First-principles data

According to LC-ωPBE-D3(BJ)/SMD//B3LYP-D4 with no outer waters, the aqueous conversion of [Zr(C6H5O)(OH)(H2O)6]²⁺ (dodecahedral, singlet, ligand bound by 1 phenolic O) to [Zr(C6H5O)(OH)(H2O)4]²⁺ (octahedral, singlet, ligand bound by 1 phenolic O) (balanced by liquid water; ligand, in any protonation state: phenolate) (remark: not checked against measurements) has a ΔG°(25 °C) of -10.4 kJ mol⁻¹.

According to r2SCAN, a Zn atom (bonded to 4 O; 3.42 Å from the defect) at interstitial H (charge -1; as a hydroxyl; nearest metals Zn at 2.4 Å, Zn at 2.5 Å, Ga at 2.6 Å, Zn at 2.7 Å and Ga at 3.2 Å) in amorphous oxide of Ga and Zn in the atomic ratio 1:2 (remark: not checked against measurements; a learned potential made the glass; the structure isn't a minimum in HSE06; metals trap two of the electrons, and in HSE06 such forms are almost never as stable as charge +1; includes a lasting rearrangement of the glass; without the cell's charged background, about 0.2 eV higher per unit of positive charge; with the core hole its sign may differ) has a Zn 1s XPS binding energy shift (initial-state approximation) referenced to the mean of all Zn sites in the defect-free film of -0.01 eV and a change in the atom's initial-state Zn 1s binding energy on introducing the defect of 0.42 eV.

According to r2SCAN+rVV10, Y-doped ferroelectric HfO2 (Pca21, 6.25% cation substitution, 1.56% of O sites vacant for charge compensation) with dopants filling adjacent (001) cation planes one after another (Hf30Y2O63 supercell, zero stress) has a mean polar displacement of the anions from their fluorite sites of 0.277 Å.

According to r2SCAN + Landauer transport, Ta at the Σ3(112)[1-10] symmetric tilt GB in fcc Rh (dopant on Rh site, 2.83 dopant atoms/nm²) (remark: this method missed its lab check on pure metals' clean boundaries; the solute hardly binds there; the solute's site lies off the boundary plane; may not be converged) has an increase in resistance-area product over the clean boundary of 0.132 fΩ m², a RA product of 0.500 fΩ m², an electron reflection coefficient R (mean) of 53.6 % and a G/A (Landauer) of 1.073 ×10¹⁵ S/m².